DFT results

| Formula | Space group | Case | Functional | Remark | Result |
|---|---|---|---|---|---|
| MnPdP | P4/nmm | (100) surface, 3.6 Å film | HSE12s | doubtful: it includes the strain energy of another functional's geometry | surface energy 0.08 J/m2 |
| trigonal TiCu₂F₆ | P3̄1m | - | PBE0 | - | calculated E_g 3.38 eV |